Computed values

| Compound | Symmetry | Case | Method | Remark | Result |
|---|---|---|---|---|---|
| Y₅Mo₂S₁₂ | C2/m | - | r2SCAN | - | volume 23 Å³ per atom |
| Sc₆GeS₅(010) surface | C2/m | film thickness 16.5 Å | r2SCAN | - | surface energy 1.1 J/m² |
| Ir₃CuZn₄(100) surface | I4/mmm | film thickness 10.5 Å | SG4 | doubtful: it includes the strain energy of another functional's geometry | surface energy 2.0 J/m² |
| ordered Zr₀.₅Ti₀.₅Te₂ | P2/m | Sb replacing Zr (Sb_Zr), 1 out of 4 | LDA | - | density of states within about 0.4 eV of the Fermi level 0.400 states/eV per atom |
| Ru3Al2B2 | Cmmm | (100) surface, 6.0 Å film | HSE06 | doubtful: it includes the strain energy of another functional's geometry | surface energy 2.8 J/m² |
| Y2CuAl3 | Cm | (010) surface, 8.9 Å film | MACE-MPA-0 (machine-learned potential) | - | surface energy 1.2 J/m² |
| 6R-tantalum disulfide | - | Fe replacing Ta (Fe_Ta) (site 1 of 2), 1 out of 8 | PBEsol+DMFT | - | largest lasting moment of a d shell in the paramagnet 0.076 μB; largest instantaneous moment of a d shell 1.550 μB |
| HfTaB4 | P6/mmm | Zr substituting for Hf, 1 in 4 | r²SCAN+rVV10 | doubtful | density of states within about 0.4 eV of the Fermi level 0.228 states/eV per atom |
| Ca₇PbO₄Po₄ | I4̄2m | - | PET-MAD-S 1.6 (machine-learned potential) | - | volume 24 Å³ per atom |
| SrCd₂ | - | (110)-oriented slab, roughly 11 angstroms thick | WC | - | work function 3.1 eV |
| SnGe3 | R-3 | (11-20) surface, 15.5 Å film | r²SCAN+SOC | - | work function 4.7 eV |
| Zr3ZnIn2 | P4/mmm | - | OFR2 | - | density of states within about 0.2 eV of the Fermi level 0.715 states/eV per atom |
| Ba3UAgS6 | R-3c | - | HSE06 | - | largest spin moment on one atom 1.231 μB |
| HfPd₃Te₇Se | P3m1 | Ni replacing Pd (Ni_Pd) (site 3 of 3), 1 out of 9 | MACE-MPA-0 (machine-learned potential) | doubtful: it includes the strain energy of another functional's geometry | substitution energy 0.3 eV |
| In4SnO8 | C2/m | neutral In vacancy (4-fold site), 26-atom cell | r2SCAN | - | net spin moment of the cell 3 μB |
| NaGeSb | P6₃mc | Si replacing Sb (Si_Sb), 1 out of 8 | PBEsol | doubtful | substitution energy 0.6 eV |
| ZrWCoSi₂ | I4̄m2 | - | HISS | - | net moment 0.5 μB per atom |
| RuRh₃ | - | (100)-oriented slab, roughly 8 angstroms thick | v2-sregTM | - | calculated band gap 0.0 eV |
| Fe₄Al₃Si | P4/mmm | In replacing Al (In_Al) (14-fold site), 1 out of 12 | PBEsol | - | substitution energy 2.0 eV |
| Ir₄Cu(101) surface | I4/m | film thickness 9.6 Å | r2SCAN | - | surface energy 3.0 J/m² |
| Pt5AlSi | P4/mmm | Cd substituting for Al, 1 in 4 | r²SCAN+SOC | - | density of states within about 0.4 eV of the Fermi level 0.467 states/eV per atom |
| CoPtNi₂ | P4/mmm | neutral Pt vacancy (V_Pt), 32 atoms per supercell, pure elements as reference | r2SCAN | - | defect formation energy 2.6 eV |
| AuCu₆Sn₅ | P6̄m2 | neutral native Cu interstitial (Cuᵢ), 36 atoms per supercell, pure elements as reference | LDA | doubtful: it includes the strain energy of another functional's geometry | defect formation energy -1.0 eV |
| K₆Fe₂O₅ | Cm | - | PBEsol+SOC | - | largest spin moment on one atom 3.236 μB; largest orbital moment on one atom, in size 0.054 μB |
| A15 chromium | - | - | r²SCAN+rVV10 | - | density of states within about 0.4 eV of the Fermi level 0.715 states/eV per atom |
| RbBaBr₃(100) surface | Pmmn | film thickness 12.2 Å | HSE06 | - | surface energy 0.2 J/m² |
| Zr₂O | P312 | - | vdW-DF3-opt1 | - | density of states within about 0.4 eV of the Fermi level 0.469 states/eV per atom |
| Na3LiI4 | Cmmm | Zn substituting for Na (site 2 of 2), 1 in 12 | GW (G0W0 from r²SCAN) | - | calculated widest gap near the Fermi level 2.316 eV; calculated gap between filled and empty levels 1.702 eV |
| gadolinium fluoride(100) surface | Pnma | film thickness 9.8 Å | HSEsol | - | net moment 1.8 μB per atom |
| Hf₂GaN(112̄0) surface | R3m | film thickness 4.8 Å | HSE06 | - | density of states within about 0.2 eV of the Fermi level 0.463 states/eV per atom |
| Ca₂Bi₃(100) surface | C2/m | film thickness 12.0 Å | PBEsol | - | surface energy 0.6 J/m² |
| Nb₂MnPd(110) surface | P4/mmm | film thickness 4.1 Å | HSE03 | - | density of states within about 0.2 eV of the Fermi level 0.950 states/eV per atom |